{"formula": "clean Si(100)-p(2×2) with buckled dimers", "case": "surface Si atom (bonded to 3 Si, and to N of the adsorbate; 0.2 Å below the adsorbate-free surface's top heavy atom) beside reacted SiH3(NEt2) (split into SiH3 (on Si) and C4H10N (on Si)), coverage 0.85 per nm²", "xc": "r2SCAN ΔSCF on r2SCAN+rVV10 geometries", "remark": "its lab check passed, but had no case like this; other products may be lower", "Si 2p3/2 XPS binding energy referred to the vacuum level of the surface before adsorption and calibrated to a single measured peak [eV]": 104.85, "Si 2p3/2 CLS relative to the substrate component [eV]": 0.61, "Si 2p3/2 BE shift from the substrate line (initial-state part only) [eV]": 0.33, "final-state component of the Si 2p3/2 CLS (referenced to the substrate line) [eV]": 0.28}